Relaxed structures from a DFT study of Zn on Hf's site near the interface of amorphous HfO2 on amorphous In3GaZn2O8

They can include metastable forms and reference structures, such as a clean host or a free molecule. Learned potentials proposed many of the starting structures, and made any amorphous part.

A periodic cell (Ga10Hf39In30O160Zn21, charge -1, net moment 1 μB), relaxed in r2SCAN:
260
Lattice="11 0 0 0 11 0 0 0 26.6804" pbc="T T T"
O 5.109 3.273 0.065
O 2.664 0.671 0.204
In 1.721 9.537 0.227
O 4.313 5.918 0.328
Zn 4.399 1.577 0.663
Ga 0.833 4.071 0.695
O 3.405 8.419 0.749
O 10.465 5.372 0.841
O 5.544 10.982 0.853
In 9.58 1.932 1.082
O 0.36 7.876 1.108
O 6.944 5.3 1.433
Zn 6.876 7.413 1.458
O 7.549 9.584 1.548
O 8.833 7.342 1.608
In 9.703 9.402 1.797
O 1.913 5.085 1.936
O 0.525 2.707 1.971
Zn 5.675 3.867 1.974
O 0.731 10.258 2.041
Zn 7.074 0.41 2.13
In 3.643 6.545 2.126
In 4.725 9.539 2.118
In 1.831 1.043 2.284
In 8.819 5.265 2.324
Ga 0.711 6.496 2.333
O 9.16 0.415 2.499
O 3.541 2.253 2.457
O 6.294 2.148 2.711
O 9.063 3.219 2.802
O 5.366 7.639 2.788
O 3.135 10.492 3.142
Zn 3.024 3.892 3.325
O 4.649 4.997 3.331
O 2.087 7.329 3.296
O 10.518 5.886 3.609
O 5.835 10.64 3.637
Zn 4.557 1.134 3.754
In 1.579 9.232 3.795
O 10.277 9.089 3.928
Zn 7.671 2.396 4.008
In 10.959 3.538 3.982
O 0.663 1.363 4.261
O 7.934 5.619 4.264
In 9.955 0.142 4.531
In 5.794 6.476 4.601
In 9.243 7.368 4.668
O 1.86 3.918 4.85
O 7.275 8.028 4.931
O 8.043 0.678 5.023
O 3.574 1.396 5.409
In 6.68 9.893 5.376
O 9.816 3.716 5.68
O 3.877 6.854 5.722
O 7.086 3.068 5.751
Ga 8.086 4.64 5.875
O 1.887 9.113 5.852
In 1.6 1.373 6.183
In 2.628 5.245 6.27
O 6.295 5.452 6.348
O 4.772 9.671 6.406
O 10.772 0.085 6.514
O 9.9 7.956 6.551
Ga 3.43 8.396 6.616
Ga 4.263 0.409 6.807
Zn 5.496 3.546 6.878
In 7.648 1.401 7.015
Zn 0.322 9.194 6.976
O 7.51 10.321 7.248
O 5.574 1.526 7.418
O 3.814 4.162 7.534
O 8.777 5.346 7.478
O 1.007 5.573 7.474
In 10.558 4.024 7.7
O 2.731 0.372 7.808
O 0.881 2.345 7.92
Ga 9.12 7.099 7.935
O 9.108 2.319 8.113
Zn 6.444 6.023 8.143
O 2.993 8.074 8.436
In 10.382 0.592 8.561
O 6.36 4.03 8.801
O 7.525 7.577 8.758
O 0.549 9.745 8.876
Zn 1.397 6.702 9.006
In 7.044 9.691 9.134
O 10.378 7.034 9.28
Zn 5.417 1.293 9.416
Zn 2.118 2.059 9.383
In 2.672 9.956 9.432
In 4.362 4.431 9.58
O 4.929 10.377 9.612
O 7.291 1.147 9.712
O 9.099 10.029 9.741
In 8.037 3.339 9.774
O 10.047 4.256 9.815
O 5.336 6.38 9.755
O 4.003 2.43 9.907
O 2.682 5.631 10.191
Ga 10.529 8.789 10.277
O 10.465 1.231 10.515
O 2.297 0.518 10.72
In 3.748 7.361 10.653
O 1.283 7.881 10.745
Ga 9.788 5.923 10.793
In 6.988 7.058 11.045
O 1.657 3.011 11.179
O 7.994 5.259 11.172
O 6.592 9.082 11.156
In 8.582 0.562 11.26
O 9.146 7.669 11.341
In 10.621 3.055 11.644
O 3.474 9.153 11.575
Ga 5.103 10.124 11.59
O 8.502 2.689 11.778
Zn 0.777 0.38 11.865
In 3.558 1.942 11.954
O 4.051 4.081 12.084
In 2.045 4.848 12.083
O 10.833 9.681 12.069
O 5.418 0.892 12.229
O 10.868 5.256 12.175
O 5.244 6.812 12.453
In 1.367 8.327 12.794
Zn 8.09 4.234 12.919
O 8.062 10.674 13.029
In 9.129 8.788 13.12
O 10.786 1.485 13.156
Ga 4.98 5.151 13.22
O 2.259 6.472 13.436
O 2.577 0.972 13.547
O 5.178 9.848 13.647
O 6.407 4.158 13.755
O 1.198 3.878 13.921
O 10.68 7.551 13.925
Zn 5.808 8.02 13.942
O 7.667 7.644 13.994
Hf 6.349 0.412 14.209
O 9.265 4.613 14.398
Hf 0.068 5.632 14.389
Zn 3.369 10.365 14.355
Zn 9.765 0.702 14.704
Hf 1.164 2.021 14.693
O 2.251 8.766 14.69
O 5.209 1.945 15.05
O 4.326 5.309 14.972
O 8.057 0.416 15.396
Hf 3.102 6.955 15.382
O 0.461 10.919 15.371
Zn 8.301 6.719 15.522
O 4.873 7.969 15.647
O 10.42 2.406 15.686
Hf 5.832 3.909 15.732
O 1.512 5.813 15.946
O 5.808 10.758 16.142
O 2.463 2.418 16.197
O 7.501 2.809 16.337
O 10.018 5.977 16.255
O 3.083 10.762 16.288
Hf 9.265 3.892 16.415
O 6.975 5.449 16.354
Hf 1.355 9.732 16.668
Hf 4.336 1.241 16.822
O 7.639 7.947 17.01
Hf 5.796 8.928 17.169
Hf 7.784 0.935 17.321
O 4.694 3.409 17.313
O 2.481 7.829 17.287
O 10.789 8.302 17.377
O 0.1 4.104 17.612
Hf 0.631 6.435 17.703
O 9.467 10.691 17.654
Hf 1.984 3.329 17.895
O 8.611 4.642 18.212
O 5.942 1.283 18.293
O 9.21 2.07 18.279
Hf 7.072 6.017 18.33
Hf 9.019 8.815 18.318
O 5.295 7.371 18.388
O 4.476 9.881 18.492
O 7.2 10.025 18.493
O 1.272 10.669 18.462
O 3.34 1.901 18.634
O 2.177 5.164 18.744
O 0.879 2.127 19.111
Hf 10.469 0.558 19.238
O 5.959 4.829 19.326
Hf 5.235 3.001 19.441
Hf 10.029 3.667 19.448
Hf 3.608 8.12 19.368
O 10.658 5.865 19.517
O 8.332 7.191 19.484
O 1.47 7.691 19.721
O 9.998 9.483 19.979
Hf 5.862 10.662 20.014
Hf 2.497 0.672 20.057
O 6.824 2.489 20.519
O 4.524 1.075 20.63
O 9.829 1.93 20.721
O 8.708 4.507 20.748
Hf 1.513 5.757 20.663
O 3.606 6.566 20.683
O 2.715 9.693 20.691
O 5.077 8.975 20.849
O 0.64 0.165 20.996
O 0.479 3.983 21.037
O 4.281 3.684 21.156
Hf 9.274 6.348 21.151
Hf 0.7 9.062 21.161
O 7.329 10.652 21.33
O 2.309 1.898 21.695
O 0.085 6.955 21.887
Hf 7.484 3.503 22.032
Hf 0.33 2.123 22.099
O 8.01 7.62 22.098
Hf 4.363 5.451 22.251
O 6.386 5.212 22.379
Hf 4.178 2.089 22.645
O 2.242 5.605 22.557
Hf 3.898 9.107 22.566
Hf 8.172 9.548 22.648
O 1.933 8.546 22.785
O 10.197 9.374 22.75
O 4.357 10.978 22.875
O 8.81 5.341 23.132
O 6.216 2.364 23.286
O 8.92 2.605 23.28
O 4.85 7.369 23.268
O 0.498 0.701 23.719
O 4.055 4.008 23.686
O 0.49 3.239 23.821
Hf 7.182 6.63 23.779
Hf 1.323 6.866 23.832
O 7.192 8.71 24.241
O 8.614 10.926 24.225
O 3.183 1.684 24.447
Hf 9.788 4.122 24.519
Hf 10.493 10.175 24.641
Hf 7.554 1.693 24.707
O 3.647 9.216 24.807
Zn 4.216 0.061 24.914
O 10.894 5.87 24.889
O 5.71 5.794 25.01
O 2.812 6.334 25.033
O 6.128 0.278 25.055
O 0.529 8.416 25.196
Hf 1.344 1.782 25.284
O 8.064 3.516 25.532
O 8.321 6.396 25.509
Hf 3.886 4.448 25.638
Hf 4.439 7.517 25.592
Hf 7.222 9.91 26.098
O 0.318 0.167 26.196
O 10.627 2.913 26.194
O 2.158 3.577 26.192
Zn 6.962 4.925 26.245
O 9.264 9.162 26.195
Hf 10.027 7.138 26.313
O 8.094 0.936 26.64
O 6.042 8.299 26.585

A periodic cell (Ga10Hf39In30O160Zn21, charge +1, net moment 1 μB), relaxed in r2SCAN:
260
Lattice="11 0 0 0 11 0 0 0 26.6804" pbc="T T T"
O 7.934 0.963 0.033
O 4.379 5.823 0.34
In 1.681 9.338 0.253
O 5.3 0.083 0.554
Ga 0.887 4.082 0.711
O 3.454 8.352 0.662
O 10.537 5.397 0.904
In 9.681 1.838 0.976
Zn 5.023 1.958 1.029
O 0.383 7.832 1.127
O 7.015 5.343 1.464
Zn 6.925 7.421 1.483
O 7.48 9.616 1.501
O 8.87 7.331 1.612
In 9.642 9.389 1.812
O 0.612 2.654 1.936
O 1.971 5.081 1.942
In 4.844 9.522 1.925
In 1.893 0.984 2.026
O 0.695 10.244 1.959
Zn 7.195 0.461 2.115
In 3.664 6.556 2.096
In 8.905 5.25 2.347
O 3.598 2.194 2.412
Ga 0.734 6.464 2.375
O 9.214 0.417 2.483
O 6.416 2.302 2.508
Zn 5.935 4.141 2.465
O 9.15 3.193 2.783
O 5.375 7.653 2.778
O 3.156 10.433 2.938
Zn 3.037 3.841 3.27
O 2.114 7.359 3.269
O 4.611 5.056 3.467
O 5.819 10.733 3.476
O 10.528 5.915 3.659
In 1.549 9.264 3.709
Zn 4.293 0.891 3.814
O 10.259 9.091 3.909
Zn 7.731 2.4 3.96
In 0.009 3.406 3.989
O 0.693 1.289 4.266
O 7.905 5.618 4.26
In 9.945 0.136 4.511
In 5.766 6.584 4.666
In 9.246 7.372 4.672
O 1.877 3.971 4.775
O 7.281 8.084 4.897
O 8.007 0.695 4.968
In 6.643 9.953 5.276
O 3.508 1.358 5.464
O 7.07 3.09 5.701
O 9.817 3.659 5.658
O 3.843 6.923 5.675
O 1.854 9.317 5.762
Ga 8.123 4.635 5.856
In 1.548 1.148 6.224
In 2.626 5.273 6.208
O 4.746 9.727 6.29
O 6.296 5.482 6.374
O 10.659 0.041 6.52
Ga 3.363 8.484 6.521
O 9.916 7.915 6.557
Ga 4.267 0.426 6.876
Zn 5.522 3.597 6.863
In 7.64 1.41 6.989
Zn 0.316 9.172 6.974
O 7.424 10.343 7.196
O 5.563 1.6 7.409
O 3.851 4.237 7.495
O 8.813 5.306 7.46
O 1.043 5.515 7.485
In 10.591 3.972 7.684
O 2.748 0.302 7.886
O 0.867 2.251 7.923
Ga 9.153 7.046 7.945
O 9.094 2.32 8.098
Zn 6.375 6.055 8.186
O 2.853 8.091 8.257
In 10.34 0.577 8.573
O 6.337 4.077 8.804
O 7.542 7.546 8.752
O 0.51 9.753 8.86
Zn 1.481 6.723 8.979
In 7.03 9.663 9.092
O 10.424 7.011 9.286
Zn 5.414 1.302 9.422
Zn 2.141 1.929 9.355
In 2.654 9.793 9.51
In 4.32 4.455 9.57
O 4.976 10.372 9.591
O 7.287 1.19 9.688
O 9.061 10.023 9.725
In 8.022 3.355 9.754
O 10.055 4.236 9.804
O 5.278 6.422 9.83
O 3.988 2.437 9.888
O 2.65 5.633 10.24
Ga 10.522 8.793 10.256
O 10.447 1.184 10.54
O 2.316 0.445 10.732
O 1.342 8.001 10.71
Ga 9.811 5.902 10.787
In 7.014 7.056 11.015
In 3.759 7.185 11.111
In 8.527 0.55 11.246
O 1.653 2.942 11.204
O 8.013 5.252 11.173
O 6.657 9.09 11.174
O 9.177 7.658 11.333
In 10.604 3.026 11.598
O 3.552 9.148 11.595
Ga 5.154 10.12 11.566
O 8.494 2.679 11.762
Zn 0.786 0.386 11.873
In 3.566 1.911 11.938
O 4.058 4.063 12.094
In 2.031 4.773 12.122
O 10.824 9.687 12.086
O 5.436 0.881 12.232
O 10.871 5.224 12.189
O 5.394 6.748 12.543
In 1.341 8.323 12.795
Zn 8.046 4.196 12.905
In 9.139 8.786 13.108
O 8.091 10.701 13.055
O 10.8 1.497 13.17
O 2.587 6.574 13.199
Ga 4.988 5.088 13.269
O 2.578 0.966 13.555
O 5.209 9.849 13.686
O 6.392 4.06 13.797
O 10.707 7.481 13.884
O 1.219 3.898 13.972
Zn 5.869 8.037 13.98
O 7.722 7.681 14.058
Hf 6.354 0.415 14.234
Zn 3.375 10.348 14.342
O 9.191 4.568 14.419
Hf 10.968 5.564 14.395
Zn 9.749 0.693 14.664
Hf 1.182 2.001 14.713
O 2.232 8.754 14.684
O 4.313 5.273 15.007
O 5.17 1.905 15.1
O 8.066 0.397 15.416
Hf 3.127 6.966 15.352
O 0.463 10.934 15.385
Zn 8.28 6.692 15.556
O 10.395 2.405 15.659
O 4.886 7.957 15.657
Hf 5.801 3.865 15.772
O 1.475 5.893 15.847
O 5.846 10.757 16.2
O 2.435 2.355 16.264
O 9.984 5.929 16.274
O 3.096 10.715 16.29
O 7.462 2.764 16.387
O 6.968 5.402 16.377
Hf 9.216 3.855 16.45
Hf 1.349 9.72 16.67
Hf 4.336 1.181 16.879
O 7.63 7.905 17.044
Hf 5.799 8.906 17.191
Hf 7.77 0.886 17.34
O 2.498 7.809 17.292
O 4.662 3.369 17.359
O 10.793 8.271 17.368
O 0.115 4.067 17.605
Hf 0.638 6.403 17.673
O 9.462 10.66 17.676
Hf 1.997 3.285 17.954
O 8.6 4.618 18.243
O 9.219 2.05 18.275
Hf 7.059 6.008 18.344
Hf 9.033 8.778 18.33
O 5.936 1.245 18.364
O 5.288 7.351 18.402
O 4.472 9.868 18.506
O 7.207 9.981 18.514
O 1.266 10.647 18.475
O 3.368 1.859 18.728
O 2.164 5.161 18.725
O 0.873 2.094 19.148
Hf 10.455 0.532 19.256
Hf 3.577 8.107 19.345
O 5.953 4.817 19.359
Hf 5.243 2.999 19.464
Hf 10.03 3.65 19.457
O 10.653 5.848 19.513
O 8.318 7.168 19.5
O 1.454 7.686 19.728
O 10.003 9.446 19.992
Hf 5.892 10.615 20.036
Hf 2.47 0.618 20.093
O 6.794 2.439 20.565
O 3.59 6.542 20.648
O 9.811 1.922 20.744
Hf 1.503 5.756 20.655
O 2.704 9.654 20.718
O 4.494 0.939 20.769
O 8.707 4.478 20.766
O 5.087 8.951 20.872
O 0.618 0.14 21.018
O 0.49 3.969 21.036
O 4.248 3.646 21.149
Hf 9.272 6.333 21.148
Hf 0.68 9.037 21.191
O 7.366 10.627 21.334
O 2.299 1.87 21.715
O 0.076 6.971 21.891
Hf 7.497 3.46 22.048
Hf 0.333 2.111 22.094
O 8.015 7.602 22.118
Hf 4.374 5.444 22.198
O 6.395 5.163 22.405
O 2.243 5.626 22.557
Hf 3.907 9.048 22.581
Hf 4.137 2.133 22.714
Hf 8.145 9.523 22.689
O 4.487 0.011 22.796
O 1.941 8.547 22.82
O 10.149 9.406 22.811
O 8.845 5.336 23.119
O 4.786 7.307 23.219
O 6.183 2.359 23.33
O 8.862 2.587 23.373
O 0.521 0.663 23.731
O 4.02 4.044 23.662
O 0.456 3.233 23.808
Hf 7.242 6.569 23.798
Hf 1.343 6.867 23.84
O 7.147 8.647 24.277
O 8.473 10.912 24.315
O 3.156 1.65 24.437
Hf 9.775 4.166 24.554
O 3.873 9.284 24.69
Hf 10.43 10.245 24.702
Hf 7.473 1.788 24.799
O 10.921 5.904 24.915
O 5.737 5.835 25.006
O 5.987 0.248 25.104
O 2.816 6.373 25.073
O 0.555 8.524 25.235
Hf 1.245 1.821 25.268
Zn 4.007 0.123 25.43
O 8.365 6.324 25.518
Hf 4.491 7.5 25.535
O 8.101 3.543 25.597
Hf 3.908 4.41 25.625
Hf 7.253 9.871 26.09
O 10.854 0.517 26.223
O 10.659 3.093 26.206
O 2.234 3.499 26.245
O 9.25 9.133 26.211
O 5.358 3.205 26.315
Zn 6.811 4.798 26.318
Hf 10.022 7.117 26.356
O 2.381 0.376 26.624
O 6.013 8.319 26.64

A periodic cell (Ga10Hf39In30O160Zn21, net moment 2 μB), relaxed in r2SCAN:
260
Lattice="11 0 0 0 11 0 0 0 26.6804" pbc="T T T"
O 5.943 8.287 0.046
In 1.607 9.312 0.204
O 4.34 5.801 0.345
O 5.251 10.997 0.536
Ga 0.863 4.009 0.672
O 3.37 8.309 0.655
In 9.601 1.776 0.899
O 10.515 5.337 0.867
Zn 4.996 1.882 1.016
O 0.345 7.773 1.085
O 6.961 5.289 1.441
Zn 6.883 7.368 1.521
O 7.469 9.574 1.497
O 8.828 7.278 1.562
In 9.613 9.34 1.779
O 0.552 2.604 1.895
O 1.947 5.019 1.9
In 4.769 9.492 1.92
O 0.646 10.191 1.92
Zn 7.133 0.389 2.14
In 1.827 0.947 2.063
In 3.624 6.516 2.112
In 8.863 5.204 2.312
Ga 0.694 6.396 2.332
O 9.158 0.386 2.425
O 3.558 2.146 2.399
O 6.388 2.246 2.478
Zn 5.894 4.089 2.471
O 9.102 3.151 2.743
O 5.329 7.623 2.788
O 3.093 10.393 2.953
Zn 3.003 3.788 3.268
O 2.051 7.294 3.26
O 4.572 5.013 3.469
O 5.775 10.678 3.487
O 10.486 5.858 3.622
In 1.5 9.206 3.71
Zn 4.256 0.852 3.806
Zn 7.702 2.371 3.938
O 10.218 9.052 3.881
In 10.964 3.383 3.955
O 0.668 1.258 4.225
O 7.862 5.583 4.239
In 9.917 0.103 4.483
In 5.733 6.554 4.669
In 9.222 7.333 4.67
O 1.837 3.928 4.77
O 7.981 0.67 4.945
O 7.253 8.042 4.92
In 6.618 9.919 5.286
O 3.486 1.352 5.456
O 9.793 3.642 5.648
O 7.04 3.072 5.686
O 3.82 6.903 5.677
Ga 8.108 4.611 5.841
O 1.833 9.274 5.764
In 1.52 1.164 6.205
In 2.599 5.248 6.187
O 4.723 9.714 6.313
O 6.268 5.448 6.385
O 10.641 0.043 6.504
O 9.906 7.907 6.549
Ga 3.345 8.463 6.533
Ga 4.242 0.421 6.869
Zn 5.505 3.584 6.858
In 7.628 1.397 6.968
Zn 0.296 9.175 6.969
O 7.405 10.336 7.203
O 5.544 1.598 7.407
O 8.793 5.306 7.445
O 3.836 4.224 7.492
O 1.035 5.502 7.492
In 10.57 3.966 7.678
O 2.728 0.313 7.888
O 0.849 2.251 7.924
Ga 9.146 7.044 7.943
O 9.067 2.321 8.092
Zn 6.386 6.042 8.195
O 2.862 8.086 8.284
In 10.32 0.576 8.562
O 6.324 4.074 8.809
O 7.537 7.54 8.759
O 0.497 9.755 8.86
Zn 1.478 6.726 8.974
In 7.013 9.658 9.099
O 10.419 7.011 9.29
Zn 5.395 1.298 9.416
Zn 2.136 1.932 9.351
In 2.64 9.808 9.51
In 4.312 4.46 9.572
O 4.95 10.372 9.617
O 7.265 1.192 9.701
O 9.047 10.017 9.731
In 8.009 3.345 9.76
O 10.041 4.236 9.807
O 5.279 6.421 9.845
O 3.98 2.442 9.899
O 2.651 5.647 10.246
Ga 10.516 8.793 10.259
O 10.424 1.192 10.527
O 1.345 8.017 10.719
O 2.313 0.453 10.751
Ga 9.805 5.902 10.789
In 7.011 7.061 11.03
In 3.76 7.215 11.093
In 8.513 0.549 11.244
O 1.655 2.96 11.213
O 8.007 5.253 11.182
O 6.639 9.093 11.179
O 9.17 7.656 11.342
In 10.604 3.025 11.593
Ga 5.145 10.128 11.588
O 3.538 9.16 11.652
Zn 0.756 0.384 11.846
O 8.493 2.678 11.778
In 3.558 1.916 11.947
O 4.061 4.075 12.104
In 2.036 4.795 12.123
O 10.811 9.691 12.088
O 10.876 5.236 12.193
O 5.435 0.886 12.259
O 5.389 6.782 12.567
In 1.369 8.366 12.802
Zn 8.062 4.205 12.909
In 9.136 8.798 13.109
O 8.068 10.699 13.05
O 10.849 1.515 13.175
O 2.581 6.597 13.229
Ga 4.994 5.111 13.263
O 2.64 1.011 13.621
O 5.223 9.857 13.726
O 6.406 4.101 13.808
O 10.723 7.518 13.886
O 1.253 3.945 13.997
Zn 5.867 8.044 14.046
O 7.725 7.705 14.086
Hf 6.372 0.421 14.237
O 9.213 4.599 14.416
Hf 10.989 5.605 14.385
Zn 3.398 10.376 14.387
Zn 9.799 0.727 14.681
Hf 1.202 2.047 14.717
O 2.247 8.782 14.721
O 4.33 5.303 15.009
O 5.199 1.935 15.12
O 8.104 0.42 15.404
Hf 3.159 6.99 15.353
O 0.519 10.975 15.409
Zn 8.286 6.727 15.582
O 10.433 2.428 15.686
O 4.897 8.001 15.74
Hf 5.826 3.902 15.772
O 1.494 5.949 15.856
O 5.878 10.79 16.238
O 2.463 2.346 16.301
O 9.997 5.957 16.267
O 7.49 2.802 16.373
Hf 9.253 3.87 16.427
O 6.957 5.453 16.391
O 3.17 10.69 16.366
Hf 1.366 9.745 16.683
Hf 4.358 1.222 16.878
O 7.633 7.939 17.088
Hf 7.819 0.909 17.323
O 2.53 7.831 17.346
Hf 5.822 8.971 17.301
O 4.659 3.431 17.37
O 10.822 8.28 17.353
O 0.143 4.117 17.607
Hf 0.611 6.387 17.669
O 9.542 10.69 17.653
Hf 2.015 3.287 17.982
O 8.63 4.656 18.216
O 9.213 2.065 18.302
Hf 9.079 8.823 18.337
O 5.964 1.319 18.351
Hf 7.097 6.048 18.355
O 5.298 7.364 18.451
O 7.27 10.069 18.518
O 1.381 10.627 18.509
O 2.174 5.192 18.728
O 4.573 9.861 18.746
O 3.417 1.873 18.786
O 0.865 2.102 19.101
Hf 10.507 0.527 19.279
Hf 3.486 8.093 19.251
Hf 5.23 3.064 19.429
Hf 10.05 3.666 19.445
O 6.038 4.823 19.409
O 10.65 5.868 19.528
O 8.345 7.208 19.517
O 1.436 7.722 19.788
O 10.12 9.449 19.931
Hf 2.612 0.525 20.131
Hf 6.158 10.941 20.152
O 6.711 2.301 20.58
O 3.641 6.588 20.606
O 9.867 1.932 20.739
O 8.682 4.475 20.729
Hf 1.499 5.776 20.65
O 2.946 9.574 20.811
O 0.732 0.108 21.012
O 4.505 0.853 21.036
O 0.512 3.983 21.011
O 4.226 3.696 21.108
O 7.849 10.849 21.125
Hf 9.257 6.345 21.182
Hf 0.666 9.037 21.29
O 5.752 9.339 21.427
O 2.325 1.896 21.66
O 0.076 6.956 21.926
Hf 7.483 3.45 22.001
Hf 0.377 2.104 22.065
O 7.956 7.567 22.147
Hf 4.356 5.484 22.169
O 6.369 5.13 22.414
O 2.264 5.649 22.527
Hf 7.691 9.552 22.587
Hf 4.117 2.22 22.697
Hf 4.108 9.136 22.711
O 10 9.351 22.718
O 1.996 8.582 22.867
O 8.848 5.288 23.076
O 4.73 7.329 23.19
O 6.138 2.384 23.293
O 8.795 2.574 23.332
O 5.76 10.612 23.37
O 3.967 4.049 23.644
O 0.461 0.607 23.663
O 0.41 3.19 23.783
Hf 7.256 6.506 23.828
Hf 1.346 6.893 23.828
O 8.363 10.836 24.221
O 3.149 1.435 24.28
O 7.081 8.487 24.39
Hf 10.297 10.158 24.546
Hf 9.736 4.149 24.564
Hf 7.446 1.715 24.692
O 3.844 9.278 24.748
O 5.887 0.083 24.768
O 10.927 5.867 24.882
O 5.701 5.816 25.001
O 2.804 6.352 25.063
Hf 1.179 1.714 25.231
O 0.48 8.478 25.192
O 8.395 6.125 25.505
Zn 3.987 0.103 25.577
O 8.069 3.435 25.588
Hf 3.852 4.412 25.625
Hf 4.47 7.479 25.579
O 10.754 0.451 26.121
Hf 7.189 9.812 26.083
O 10.63 3.022 26.166
O 2.2 3.418 26.169
O 9.171 9.063 26.154
O 5.273 3.167 26.299
Zn 6.764 4.691 26.303
Hf 10.003 7.072 26.318
O 2.293 0.373 26.613
O 7.807 0.866 26.596
